Simulation summary

When a S(O)-Al(Hf) pair in monoclinic HfO2 (charge 0, spin 1/2, on the O site with 3 Hf at a mean 2.08 Å, about C1 symmetry, nucleus: Hf with 7 O at 2.04 to 2.27 Å, 3.53 Å from the atom with the most spin) is calculated with HSE06 (remark: this charge is never the stable one; the isotropic part lacks core polarization), the isotropic ¹⁷⁷Hf hyperfine coupling a is -8.98 MHz and the axial ¹⁷⁷Hf hyperfine coupling b (A∥ = a + 2b) is 0.43 MHz. We ran B3LYP-D4/C-PCM on the first transition state in the aqueous cleavage of the Si-O bond of Si(NH2)(OH)2-OSiH3 (a cluster model of silicon oxynitride) by OH⁻ with N(CH3)4⁺ (3 further explicit waters, etchant at 1 mol/L, its parts already together, associative path; at this point: Si-O forms) and found that its Si-O distance (bond to the leaving group) is 1.673 Å, its magnitude of the imaginary frequency is 171 cm-1, its Si-O distance (forming bond) is 2.416 Å and its angle between the forming bond and the bond to the leaving group is 178 degrees. When the O primary knock-on atom (PKA) in Si2N2O (200-atom sinoite supercell with a > b > c at 0 K, struck atom 2-fold coordinated by Si, momentum along [-0.18 0.26 1], at 61° to the direction of a bonded atom, initial line of flight passing 1.3 Å from the N atom 2.5 Å ahead) is calculated with r2SCAN molecular dynamics, the farthest excursion of the struck atom (after a recoil of 11.9 eV) is 1.79 Å, the farthest excursion of the struck atom (after a recoil of 14.3 eV) is 2.00 Å, the farthest excursion of the struck atom (after a recoil of 17.2 eV) is 2.64 Å, the farthest excursion of the struck atom (after a recoil of 18.8 eV) is 3.39 Å and the farthest excursion of the struck atom (after a recoil of 20.6 eV) is 5.32 Å. We ran PBEsol ΔSCF on r2SCAN+rVV10 geometries on a C atom (in C5HF6O2, which has no bond to the surface; bonded to O and 2 C; one of 2 alike) of reacted hexafluoroacetylacetone (enol) (split into C5HF6O2 (with no bond to the surface) and H (on O)) on GaN(0001) surface with 3/4 of the topmost Ga atoms terminated by OH and the remaining 1/4 by H2O (at a coverage of 0.95/nm²) (remark: its lab check passed, but had no case like this; the slab has an unscreened polarization field; the surface is metastable, as it has a lower form; the slab's own field lowers the top's lines by roughly 0.2 eV against the substrate's; other products may be lower; less sure, as electrons probably drifted into a level that the hole pulls down) and found that its core-level C 1s binding energy (from the vacuum level of the adsorbate-free surface, calibrated to one measured line) is 292.08 eV. We ran DD-r2SCAN on a V(Si)-Sn(Si) pair in alpha-quartz SiO2 (lowest-energy structure taken separately for each charge) (remark: depends on the cell's size; not checked against measurements) and found that its relaxation volume (charge 0) is -6.2 Å³, its slope of the formation energy with tensile biaxial strain in the (001) plane (charge 0) is -54 meV/%, its slope of the formation energy with tensile strain under uniaxial stress along [100] (charge 0, minimum over orientations) is -63 meV/% and its slope of the formation energy with tensile strain under uniaxial stress along [100] (charge 0, maximum over orientations) is 8 meV/%. We ran HSE06 ΔSCF on r2SCAN+rVV10 geometries on a C atom (in a molecule with no bond to the surface; bonded to 3 H and N; one of 4 alike) of intact adsorbed W(NtBu)2(NMe2)2 on hydroxylated α-Al2O3(0001) surface with 15.3 bridging OH groups per nm² (at a coverage of 0.73/nm²) (remark: its lab check passed, but had no case like this) and found that its core-level C 1s binding energy (from the vacuum level of the adsorbate-free surface, calibrated to one measured line) is 290.00 eV. We ran r2SCAN+rVV10 with HSE06 band edges on interstitial Ta in GaAlSb2 [P-4m2] (an ordered alloy, in the growth that favours it most, with chemical potentials relative to the elements of -0.41 eV for Ta) (remark: a lower state may be missing; not checked against measurements) and found that its formation energy with Fermi level at valence band top (charge +3) is 2.94 eV, its formation energy with Fermi level at valence band top (charge +2) is 2.59 eV, its formation energy with Fermi level at valence band top (charge +1) is 3.07 eV, its formation energy with Fermi level at valence band top (charge 0) is 3.87 eV, its formation energy with Fermi level at valence band top (charge -1) is 5.05 eV and its formation energy with Fermi level in mid gap is 3.62 eV. When polar orthorhombic (Pca21) HfO2 with La on 9.38% of the cation sites and V on 9.38% of the cation sites (stress-free, one quasi-random Hf26La3V3O64 cell) is calculated with PBEsol (remark: not checked against measurements; the polar phase is strongly distorted), the mean optical permittivity is 5.37. When HCOOH adsorbed on Ru(10-15) precovered with 1.2 chd per nm² (1.69 nm² cell, chd: 1,3-cyclohexadiene) is calculated with rev-vdW-DF2, the shortest bond from adsorbate O to surface Ru is 2.00 Å, the shortest bond from adsorbate C to surface Ru is 2.12 Å, the longest O-C bond length within the adsorbate is 1.44 Å, the C-H bond length within the adsorbate is 1.10 Å and the O-H bond length within the adsorbate is 0.99 Å. When a Hf(La)-F(O) pair in hexagonal La2O3 (charge -1, spin 1/2, on the O site with 6 La at a mean 2.73 Å, about C1 symmetry, nucleus: La with 7 O at 2.32 to 2.73 Å, 3.85 Å from the atom with the most spin) is calculated with r2SCAN on HSE06 geometries (remark: the cell is far too small for this state), the net spin on the atom (in its Voronoi cell) is 0.005 electrons. We ran r2SCAN on an O atom (bonded to 3 In and 1 Zn; 2.81 Å from the defect) at an O vacancy holding one H (charge +1; as H on metal; the missing O was bonded to 3 In and 1 Ga; nearest metals Ga at 1.8 Å, In at 2.2 Å, In at 2.5 Å, In at 2.8 Å and In at 3.6 Å) in a-InGaZnO (In:Ga:Zn = 10:1:1) (remark: such values missed their lab check; a learned potential made the glass; the structure isn't a minimum in HSE06) and found that its quadrupole coupling C_Q of ¹⁷O is 1.28 MHz and its field-gradient asymmetry η is 0.83. We ran PBEsol on Rh [Fm-3m] (under a constant hydrostatic pressure of 4 GPa, in tension along [111], other stresses relaxed, stress and strain counted from the hydrostatic state) (remark: past the first instability in r2SCAN) and found that its true tensile stress (at 25% tensile strain) is 45.9 GPa and its true tensile stress (at 27.5% tensile strain) is 44.8 GPa. We ran r2SCAN on Cd(Si) in zircon-type HfSiO4 (remark: this charge state isn't settled) and found that its distance from the Cd atom to its nearest neighbour, O (charge +3) is 2.04 Å and its displacement of the Cd atom from the lattice site (charge +3) is 1.74 Å. When P(i) in zinc-blende GaP [F-43m, no. 216] (overall spin moment 1 μB when the defect charge is 0, 0 μB when it is -1) is calculated with r2SCAN (remark: this method missed its lab check), the transition level above valence band (0/-1) is 1.00 eV and the transition level below conduction band (0/-1) is 0.85 eV. When an O atom (bonded to 2 In, 1 Ga and 1 Zn; 3.22 Å from the defect) at an O vacancy (charge +2; the missing O was bonded to 1 In, 2 Ga and 1 Zn; nearest metals In at 2.4 Å, Ga at 2.5 Å, Zn at 2.7 Å, Ga at 2.8 Å and Zn at 3.2 Å) in a-InGaZnO (In:Ga:Zn = 1:4:1) is calculated with r2SCAN (remark: not checked against measurements; a learned potential made the glass; includes a lasting rearrangement of the glass; without the cell's charged background, about 0.2 eV higher per unit of positive charge; with the core hole its sign may differ), the initial-state O 1s binding-energy shift (relative to its element's mean in the defect-free film) is -0.11 eV and the initial-state O 1s binding-energy shift (relative to the same atom without the defect) is 0.18 eV. We ran rev-vdW-DF2 on an ordered monolayer of the thiol C8H18S (R-SH → RS* + ½ H2, R = octyl) on bare WC(0001), ending in W (4.55 molecules/nm², 1 per cell) (remark: this kind of calculation missed its lab check; such changes were mostly too negative) and found that its change in work function on coating is -2.27 eV. When monoclinic ZrO2 (P21/c) alloyed with Zn and W at 6.25% and 6.25% of the metal sites, respectively (σ = 0, single SQS configuration, Zr28Zn2W2O64) is calculated with r2SCAN+rVV10 (remark: not checked against measurements), the energy relative to the polar Pca21 phase is -28.5 meV per formula unit. When a regular O atom (as a self-trapping site) near the interface of amorphous Al2O3 on amorphous InGa3Zn2O8 (a-Al2O3 side, 1.9 Å from interface 2, site with 2 Al nearest neighbors) is calculated with HISS (remark: one site in one model; the same calculation in HSE06 missed its lab check), the transition level above valence band of amorphous InGa3Zn2O8 (+2/+1) is 1.36 eV and the transition level above valence band of amorphous InGa3Zn2O8 (+1/0) is 1.30 eV. When an O atom (bonded to 2 Ga and 1 Zn; 2.94 Å from the defect) at an O vacancy (charge 0; the missing O was bonded to 2 Ga and 2 Zn; nearest metals Ga at 1.5 Å, Zn at 1.6 Å, Zn at 2.3 Å, Ga at 2.7 Å and Ga at 3.5 Å) in a-InGaZnO (In:Ga:Zn = 1:3:6) is calculated with r2SCAN (remark: not checked against measurements; a learned potential made the glass; with the core hole its sign may differ), the initial-state O 1s binding-energy shift (relative to its element's mean in the defect-free film) is 0.23 eV and the initial-state O 1s binding-energy shift (relative to the same atom without the defect) is -0.27 eV. We ran r2SCAN on an ordered alloy formed by replacing 1 out of every 8 N atoms with Cl in TiN [Fm-3m, no. 225] (neutral Ti8N7Cl cell of symmetry Fm-3m, in tension along [100], other stresses relaxed) and found that its transverse strain (perpendicular to the load and to [010], at 1% tensile strain) is -0.2 %, its transverse strain (perpendicular to the load and to [010], at 2.5% tensile strain) is -0.4 %, its transverse strain (perpendicular to the load and to [010], at 5% tensile strain) is -0.8 %, its transverse strain (perpendicular to the load and to [010], at 7.5% tensile strain) is -1.2 %, its transverse strain (perpendicular to the load and to [010], at 10% tensile strain) is -1.6 % and its transverse strain (perpendicular to the load and to [010], at 12.5% tensile strain) is -1.9 %. We ran rev-vdW-DF2 on COOH adsorbed on Al-terminated NiAl(100) (remark: this method missed its lab check) and found that its formation energy (against H2O(g), CH4(g) and H2(g)) is 0.36 eV. When phosphorus interstitial in amorphous Ru72B28 (seeded in the largest open-volume sites and relaxed, site-averaged) is calculated with PBEsol on r2SCAN geometries (remark: not checked against measurements; a learned potential made the glass), the solution energy (against bulk P) is -0.98 eV. We ran HSE06 on a V(O)-Zr(Y) pair in cubic Y2O3 [Ia-3, no. 206] (charge 0, spin 1/2, on the Y site with 6 O at a mean 2.28 Å, about C1 symmetry, nucleus: Y with 5 O at 2.22 to 2.35 Å, 3.76 Å from the atom with the most spin) and found that its net spin on the atom (in its Voronoi cell) is 0.038 electrons, its net s spin on the atom (in its PAW sphere) is 0.003 electrons, its net p spin on the atom (in its PAW sphere) is 0.010 electrons, its net d spin on the atom (in its PAW sphere) is 0.008 electrons and its net f spin on the atom (in its PAW sphere) is 0.001 electrons. When Pt on Si's site next to interstitial Li in diamond cubic Si [Fd-3m] (charge -1, Cs symmetry, local vibrational mode: the only one, mainly a stretch of Si-Li) is calculated with r2SCAN (remark: the ground state's spin is unsure), the harmonic wavenumber is 526 cm-1 and the harmonic wavenumber (64-site cell, one k-point) is 533 cm-1. We ran r2SCAN on an O atom (bonded to 2 In and 2 Zn; 3.98 Å from the defect) at an O vacancy (charge +2; the missing O was bonded to 2 In and 2 Zn; nearest metals Zn at 1.8 Å, In at 2.6 Å, Zn at 2.6 Å, In at 2.7 Å and In at 3.4 Å) in a-InGaZnO (In:Ga:Zn = 2:1:3) (remark: such values missed their lab check; a learned potential made the glass; includes a lasting rearrangement of the glass) and found that its quadrupole coupling C_Q of ¹⁷O is -2.30 MHz and its field-gradient asymmetry η is 0.70. We ran PBEsol on r2SCAN+rVV10 geometries on an unsupported (101) thin film of I41/amd anatase TiO2 with a thickness of 6 metal-atom layers (2×1, bare, 2 Dy for Ti and 1 O vacancy per cell (39 Å²), dopants in the cation layer just beneath the outermost one) (remark: not checked against measurements) and found that its solution energy (taking up bixbyite Dy2O3 and giving off rutile TiO2) is 0.829 eV per Dy and its change on doping in the vacuum-level step (face near the dopants minus far face) is -0.42 eV. When the gas-phase dissociative electron attachment e⁻ + VEt4 → VEt3 + C2H5⁻ is calculated with ωB97M-V//ωB97X-D3(BJ) (remark: not checked against measurements), the thermochemical threshold energy at 0 K is 2.15 eV. When one Ne atom in non-crystalline Ga2O3 (energetically preferred site in one glass model, centered 2.28 Å from the nearest atom of the unperturbed network, closest approach Ne–O at 2.46 Å, guest at rest) is calculated with r2SCAN+rVV10 (remark: a learned potential made the glass; bonds of the glass change), the Bader charge of Ne is -0.05 e, the largest displacement of an atom of the glass is 0.27 Å and the strain energy of the glass is 0.12 eV. We ran r2SCAN+rVV10//rev-vdW-DF2 on NiI adspecies on the Al termination of Ni2Al3(10-11) (remark: the same calculation in rev-vdW-DF2 missed its lab check) and found that its formation energy (against Ni(s), HI(g) and H2(g)) is -2.56 eV. When a Zn atom (with a share of the trapped electrons; neighbours O at 1.94, 2.02 and 2.11 Å; nearest metal Ga at 2.58 Å; 1.56 Å from the defect) at an O vacancy with one H 2.3 Å away (charge -1; as H on metal; the missing O was bonded to 1 In and 2 Ga; the metals nearest to the vacant site are Ga at 1.5 Å, Zn at 1.6 Å, Zn at 2.3 Å, Ga at 2.5 Å and Ga at 3.0 Å) in amorphous InGaZnO4 (a-InGaZnO4) is calculated with r2SCAN (remark: not checked against measurements; a learned potential made the glass; metals trap two of the electrons, and in HSE06 such forms are almost never as stable as charge +1; without the cell's charged background, about 0.2 eV higher per unit of positive charge; with the core hole its sign may differ), the initial-state Zn 1s binding-energy shift (relative to its element's mean in the defect-free film) is 0.49 eV and the initial-state Zn 1s binding-energy shift (relative to the same atom without the defect) is 0.65 eV. We ran HISS on an oxygen vacancy close to the interface between amorphous SiO2 and (-201) β-Ga2O3 (site with 2 Ga and 1 Si neighbors in amorphous SiO2, 0.4 Å away from interface 2) (remark: one site in one model; the same calculation in HSE06 missed its lab check) and found that its transition level above valence band of β-Ga2O3 (+2/+1) is 4.20 eV and its transition level above valence band of β-Ga2O3 (+1/0) is 4.49 eV. When the reaction Si-N-H* + BCl3 → Si-N-BCl2* + HCl (next cycle's ligand exchange; following N-H* + SiCl4 → N-SiCl3* + HCl and then N-SiCl3* + NH3 → N-SiCl2(NH2)* + HCl and then N-SiCl2(NH2)* + NH3 → N-SiCl(NH2)2* + HCl and then N-SiCl(NH2)2* + NH3 → N-Si(NH2)3* + HCl; the grafted Si is bonded to one NH of the surface) on β-Si3N4(0001) with 6.0 NH2 and 6.0 NH per nm² (1.50 nm² cell) is calculated with transition-state theory on HSE06-D3(BJ)//r2SCAN+rVV10 (remark: r2SCAN+rVV10 missed its lab check on barriers; the products lie above the transition state), the log10 of the rate constant of crossing the barrier in s⁻¹ (from the adsorbed state, 100 °C) is -0.5, the log10 of the rate constant of crossing the barrier in s⁻¹ (from the adsorbed state, 200 °C) is 2.4, the log10 of the rate constant of crossing the barrier in s⁻¹ (from the adsorbed state, 300 °C) is 4.3 and the log10 of the rate constant of crossing the barrier in s⁻¹ (from the adsorbed state, 400 °C) is 5.6.